Within r2SCAN, Y2Rh2CuSi3 (Amm2) is found to have a B0 of 141 GPa. cubic SrHfO3 (Pm-3m) was studied in r2SCAN, where its B0 equals 175 GPa. Within r2SCAN, GdCuS₂ (P2₁/c, no. 14) is found to have a B0 of 84 GPa. Ba₂GdO₄ (I4/mmm, no. 139) was studied in r2SCAN, where its B0 equals 89 GPa. Pt7SnSi2 (I4/mmm) was studied in r2SCAN, where its B0 equals 223 GPa. Y₄InC₂Bi (P6̄m2, no. 187) was studied in r2SCAN, where its B0 equals 79 GPa. Within r²SCAN+rVV10, Cs2Bi2MnS5 (Pnma) is found to have a B0 of 33 GPa. La₂Ni₃Zn (Fmmm, no. 69) was studied in r2SCAN, where its B0 equals 82 GPa. Within r2SCAN, SrZnGa (P6̄m2, no. 187) is found to have a B0 of 39 GPa. Within r2SCAN, Mg2Cu6Ga5 (Pm-3) is found to have a B0 of 108 GPa. Within r2SCAN, Hf₃TaRu₂ (P4/mmm, no. 123) is found to have a B0 of 181 GPa. antifluorite dipotassium monoxide (Fm3̄m, no. 225) was studied in r2SCAN, where its B0 equals 32 GPa. Within r2SCAN, Pd₆AuIn (P6̄m2, no. 187) is found to have a B0 of 168 GPa. Ba3MgIr2O9 (P63/mmc) was studied in r2SCAN, where its B0 equals 121 GPa. Within r2SCAN, cubic perovskite potassium magnesium trichloride is found to have a B0 of 36 GPa. YGe (Cmcm, no. 63) was studied in r2SCAN, where its B0 equals 82 GPa. Within r2SCAN, SrAg₂Zn₉ (R3̄m, no. 166) is found to have a B0 of 80 GPa. Sc2AuAl2 (P4/mbm) was studied in r2SCAN, where its B0 equals 96 GPa. Within r2SCAN, Mg₂IrGa (P6₃/mmc, no. 194) is found to have a B0 of 104 GPa. C₂H₂N₁₀Rb₂ (P2₁/c, no. 14) was studied in r²SCAN+rVV10, where its B0 equals 24 GPa. Within r²SCAN+rVV10, AgCuSb2Se4 (C2) is found to have a B0 of 37 GPa. Ca2Au4ZnGa3 (P-4m2) was studied in r2SCAN, where its B0 equals 84 GPa. Y2ScSn2 (P4/mbm) was studied in r2SCAN, where its B0 equals 71 GPa. Within r2SCAN, TaW3 (P4/mmm) is found to have a B0 of 292 GPa. C₁₂H₁₁BrO₄ (P1̄, no. 2) was studied in r²SCAN+rVV10, where its B0 equals 14 GPa. Within r²SCAN+U+rVV10, C₅H₁₈N₂O₂₁Se₆V₃ (P1, no. 1) is found to have a B0 of 32 GPa. Ni3Sn2 (Pnma) was studied in r2SCAN, where its B0 equals 147 GPa. Within r²SCAN+U, Li₄CrSbO₆ (C2, no. 5) is found to have a B0 of 110 GPa. CaGe(BO₃)₂ (C2/c, no. 15) was studied in r2SCAN, where its B0 equals 137 GPa. Within r²SCAN+U, CaMn3O5 (P21/m) is found to have a B0 of 135 GPa. Ca2Mg3Pd2 (C2/m) was studied in r2SCAN, where its B0 equals 50 GPa. Within r2SCAN, Y₄Mg₅In (C2/m, no. 12) is found to have a B0 of 46 GPa.